Simulation summary

According to r2SCAN+rVV10, a 2D form of SnMnS4 (No. 10) (3 layers thick) has a magnetization M of 0.49 Bohr magnetons per atom.
At the r²SCAN level, FeMn3B4 (No. 7) shows a magnetization M of 1.01 Bohr magnetons per atom.
According to HSE, the Pt2Co (10-10) surface (No. 189) (film 6.3 angstroms in thickness) has a magnetization M of 1.05 Bohr magnetons per atom.
At the GGA-PBEsol level, the (100) surface of GdAlO3 perovskite (Pnma) (5.3 Å film) shows a magnetization M of 1.40 Bohr magnetons per atom.
According to HSE, the PdRhFe (100) surface (No. 129) (film 6.7 angstroms in thickness) has a magnetization M of 1.57 Bohr magnetons per atom.
At the GGA-PBEsol level, the MnSr2TeO6 (100) surface (No. 87) (film 5.6 angstroms in thickness) (remark: not the ground state) shows a magnetization M of 0.30 Bohr magnetons per atom.
According to r2SCAN-L, Ni5Si (No. 12) has a magnetization M of 0.18 Bohr magnetons per atom.
According to optPBE-vdW, Co5Fe2Ti (No. 139) (remark: doubtful) has a magnetization M of 1.39 Bohr magnetons per atom.
At the HISS level, the CoIr (10-11) surface (No. 164) (film 8.8 angstroms in thickness) shows a magnetization M of 1.24 Bohr magnetons per atom.
According to GGA-PBEsol, the (110) surface of Cs2NaCrF6 (Fm-3m) (9.2 Å film) has a magnetization M of 0.30 Bohr magnetons per atom.
At the GGA-PBEsol level, the Cu6Pd5Fe (001) surface (No. 71) (film 11.5 angstroms in thickness) shows a magnetization M of 0.33 Bohr magnetons per atom.
At the GGA-PBEsol level, a thin film exposing the (10-10) face of VRbBr3 (approximately 13 Å thick, with Cs on the outermost Rb sites) shows a magnetization M of 0.60 Bohr magnetons per atom.
At the GGA-PBEsol level, the Pd2V (100) surface (No. 71) (film 4.0 angstroms in thickness) shows a magnetization M of 0.26 Bohr magnetons per atom.
At the r2SCAN+rVV10 level, the (110) surface of Co2ZnGe (P4/mmm) (4.0 Å film) shows a magnetization M of 0.77 Bohr magnetons per atom.
According to HISS, Fe2GdB2 (No. 139) has a magnetization M of 1.95 Bohr magnetons per atom.
At the r²SCAN level, the (0001) surface of Co2Pt3Ni (P-3m1) (6.4 Å film) shows a magnetization M of 0.98 Bohr magnetons per atom.
At the GGA-PBEsol level, CoFe3Mn6Ge6 (No. 149) shows a magnetization M of 1.39 Bohr magnetons per atom.
According to r²SCAN, Ni2P2O7 (C2/m) (remark: not the ground state) has a magnetization M of 0.36 Bohr magnetons per atom.
At the HSE level, the PbCdEu (11-20) surface (No. 186) (film 5.0 angstroms in thickness) shows a magnetization M of 2.33 Bohr magnetons per atom.
According to r²SCAN, the AlFe5V4 (110) surface (No. 123) (film 6.0 angstroms in thickness) (remark: doubtful) has a magnetization M of 0.34 Bohr magnetons per atom.
According to r²SCAN, the VTaNa2Se4 (11-20) surface (No. 187) (film 8.6 angstroms in thickness) has a magnetization M of 0.25 Bohr magnetons per atom.
At the HISS level, Bi2FeF8 (No. 12) shows a magnetization M of 0.36 Bohr magnetons per atom.
According to BEEF-vdW, NaCl-type PuP has a magnetization M of 2.50 Bohr magnetons per atom. In experiments on PuP (Fm-3m), the saturation moment per atom is 0.21 μB (NaCl type, magnetization).
At the HSE level, the Al3ZnCo2 (110) surface (No. 123) (film 6.1 angstroms in thickness) shows a magnetization M of 0.40 Bohr magnetons per atom.
According to v2-sregTM, the (11-20) surface of Ti3CrN4 (R-3m) (7.4 Å film) has a magnetization M of 0.31 Bohr magnetons per atom.
At the HSE06+D3(BJ) level, FeSr2O3Br (No. 129) shows a magnetization M of 0.71 Bohr magnetons per atom.
At the r²SCAN level, the CoMoNbTi (100) surface (No. 44) (film 6.4 angstroms in thickness) shows a magnetization M of 0.21 Bohr magnetons per atom.
According to DFT-LDA, Nb8Mn5Fe3 (Pm-3m) has a magnetization M of 0.14 Bohr magnetons per atom.
According to r²SCAN, Mn2La2O3Se2 (No. 139) (remark: not the ground state) has a magnetization M of 1.11 Bohr magnetons per atom.
According to optPBE-vdW, CuUGe (No. 187) has a magnetization M of 0.89 Bohr magnetons per atom.
According to GGA-PBEsol, Hf3MnPd2 (P4mm) has a magnetization M of 0.51 Bohr magnetons per atom.
According to HSE06+D3(BJ), VTe4 (No. 125) has a magnetization M of 0.25 Bohr magnetons per atom.